DFT results

With DFT (r2SCAN), we obtain for a neutral Sr-on-La antisite in SrLaPt2P2 (P-3m1) (24-atom cell, from the pure elements) a formation energy of 1.13 eV.
With rMS-RPBEl, we obtain for neutral Ag_{Y} (next to 5 Ag and 3 Ga) in Y₄Ag₃Ga (No. 166) (32-atom cell, from the pure elements) (remark: doubtful: it includes the strain energy of another functional's geometry) a formation energy of 1.10 eV.
Calculations on a neutral In-on-Y antisite (site 2 of 2) in YIn3 (C2/m) (36-atom cell, In-rich) with r2SCAN+rVV10 yield a formation energy of 0.52 eV.
With DFT (PBEsol), we obtain for neutral V_{W} in calcium wolframate (CaWO₄) (No. 13) (24-atom cell, from the pure elements) a formation energy of 12.31 eV.
With PET-MAD-S 1.6 (machine-learned potential), we obtain for a neutral C vacancy (5-fold site) in Hf6C5 (R-3m) (33-atom cell, C-rich) a formation energy of 1.23 eV.
With SCAN+rVV10, we obtain for neutral Liᵢ in InGa₅P₃As₃ (No. 156) (36-atom cell, from the pure elements) (remark: doubtful: it includes the strain energy of another functional's geometry) a formation energy of 0.37 eV.
Calculations on neutral V_{B} (next to 1 As, 2 P and 1 Sb) in B₄PAs₂Sb (No. 8) (48-atom cell, from the pure elements) with DFT (LDA) (remark: doubtful: it includes the strain energy of another functional's geometry) yield a formation energy of 2.25 eV.
With rMS-RPBEl, we obtain for neutral v_{V} (site 1 of 4) in HfV₈Mo₃ (No. 156) (36-atom cell, from the pure elements) (remark: doubtful: it includes the strain energy of another functional's geometry) a formation energy of 2.64 eV.
Calculations on neutral V_{Na} (site 1 of 2) in Na₂CdMnCl₆ (No. 146) (30-atom cell, from the pure elements) with DFT (r2SCAN) yield a formation energy of 4.34 eV.
With r2SCAN+SOC, we obtain for neutral Hᵢ in La₃CuN₃ (No. 123) (28-atom cell, from the pure elements) a formation energy of -0.29 eV.
With DFT (LDA), we obtain for a neutral Zn-on-Ni antisite in ScNi4Zn (F-43m) (24-atom cell, from the pure elements) (remark: doubtful: it includes the strain energy of another functional's geometry) a formation energy of -0.06 eV.
Calculations on neutral V_{Al} (site 3 of 3) in Ga₃Al₃P₄As₂ (No. 156) (48-atom cell, from the pure elements) with DFT (r2SCAN) (remark: doubtful) yield a formation energy of 4.24 eV.
Calculations on a neutral Ga interstitial in GaAl5As4Sb2 (P2) (24-atom cell, from the pure elements) with hybrid DFT (HSE06) (remark: doubtful: it includes the strain energy of another functional's geometry) yield a formation energy of 2.71 eV.
Calculations on neutral V_{Sb} in SrAuSbSe₃ (No. 11) (24-atom cell, from the pure elements) with hybrid DFT (HSE06) (remark: doubtful: it includes the strain energy of another functional's geometry) yield a formation energy of 2.35 eV.
With hybrid DFT (HSE06), we obtain for a neutral O vacancy (site 3 of 3) in BaSrAl4O8 (Imm2) (28-atom cell, from the pure elements) (remark: doubtful: it includes the strain energy of another functional's geometry) a formation energy of 6.28 eV.
Calculations on a neutral S vacancy (site 2 of 4) in Pb6S4SeTe (Cm) (36-atom cell, from the pure elements) with rVV10 yield a formation energy of 2.29 eV.
Calculations on a neutral Ga vacancy in SrRh2Ga2 (I4/mmm) (25-atom cell, from the pure elements) with hybrid DFT (HSE06) (remark: doubtful: it includes the strain energy of another functional's geometry) yield a formation energy of 3.02 eV.
With vdW-DF, we obtain for a neutral Cu vacancy (next to 11 Cu and 1 P) in Cu8P (I4/mmm) (27-atom cell, P-rich) (remark: doubtful: it includes the strain energy of another functional's geometry) a formation energy of 0.64 eV.
Calculations on neutral Bᵢ in Ti₅Mo₃ (No. 25) (32-atom cell, Mo-rich) with vdW-DF3-opt1 (remark: doubtful: it includes the strain energy of another functional's geometry) yield a formation energy of -0.30 eV.
Calculations on neutral Al_{Cu} in V₂CuAl (No. 123) (32-atom cell, from the pure elements) with DFT (PBEsol) yield a formation energy of -0.35 eV.
With revTPSS, we obtain for neutral Gaᵢ in Hf₂In₄Ga (No. 127) (28-atom cell, from the pure elements) a formation energy of 0.55 eV.
With SOGGA, we obtain for neutral V_{La} in La₂Pt₃InSi₄ (No. 115) (30-atom cell, from the pure elements) (remark: doubtful: it includes the strain energy of another functional's geometry) a formation energy of 5.14 eV.
With hybrid DFT (HSE06), we obtain for neutral In_{Y} in YScInN₃ (No. 10) (24-atom cell, from the pure elements) (remark: doubtful: it includes the strain energy of another functional's geometry) a formation energy of 4.21 eV.
With SOGGA, we obtain for neutral V_{C} (site 6 of 8) in TaSiC₂ (No. 160) (48-atom cell, from the pure elements) (remark: doubtful: it includes the strain energy of another functional's geometry) a formation energy of 0.47 eV.
Calculations on a neutral In vacancy (site 2 of 3) in In6AlSb7 (I-4m2) (28-atom cell, from the pure elements) with hybrid DFT (HSE06) (remark: doubtful: it includes the strain energy of another functional's geometry) yield a formation energy of 3.32 eV.
With r2SCAN+D3(BJ)-ATM, we obtain for a neutral S vacancy (site 2 of 4) in TiPt3S8 (P-3m1) (48-atom cell, from the pure elements) a formation energy of 2.18 eV.
Calculations on neutral V_{Bi} in Ti₄CoBi₂ (No. 15) (28-atom cell, from the pure elements) with PET-OMat-S (machine-learned potential) yield a formation energy of 2.62 eV.
Calculations on neutral V_{Zr} in Mg₂ZrO₄ (No. 12) (42-atom cell, from the pure elements) with DFT (r2SCAN) yield a formation energy of 17.28 eV.
Calculations on neutral Nᵢ in ordered In₀.₁₂₅Ga₀.₇₅Al₀.₁₂₅N (No. 216) (32-atom cell, from the pure elements) with DFT (PBEsol) yield a formation energy of 4.09 eV.
Calculations on neutral V_{N} (site 2 of 3) in Mg₂MnGaN₄ (No. 31) (32-atom cell, from the pure elements) with DFT (r2SCAN) yield a formation energy of 2.09 eV.
With DFT (r2SCAN), we obtain for neutral V_{Ir} in TiIr₂Cu (No. 123) (32-atom cell, from the pure elements) a formation energy of 1.99 eV.
With PET-OMat-S (machine-learned potential), we obtain for a neutral Te vacancy (next to 2 Hg, 1 Pb and 3 Sn) in Pb2Sn3HgTe6 (P-1) (36-atom cell, from the pure elements) a formation energy of 0.36 eV.